DFT results

Y2AlSnGe2 (yttrium aluminum tin germanide) (space group C2/m, monoclinic), (100) facet, 10.4 Å film / DFT (PBE) / work function: 3.12 eV
hafnium digermanide (001) surface (space group Cmcm, orthorhombic), 7.4 Å film / r2SCAN meta-GGA / work function: 4.26 eV
AsSiTa (100) surface (space group P4/nmm, tetragonal), 7.0 Å film / DFT (PBE) / work function: 4.30 eV
tetragonal tungsten disilicide (001) surface (space group I4/mmm, tetragonal), 7.8 Å film / AM05 / work function: 4.46 eV; vs measured: WSi2 (I4/mmm): work function = 4.62 eV
PtNi4Al5 (space group P4/mmm), (110) surface, 4.1 Å film / DFT (PBE) / work function: 4.64 eV
tantalum disulfide, ultrathin sheet / DFT (PBE) / work function: 5.02 eV
MnNi2Si (manganese nickel silicide), (110)-oriented slab, about 8 Å thick / vdW-DF-C09 / work function: 4.57 eV
PtSb (platinum antimonide), (10-10)-oriented slab, about 11 Å thick, with Pb for the outermost Sb / DFT (PBE) / work function: 3.85 eV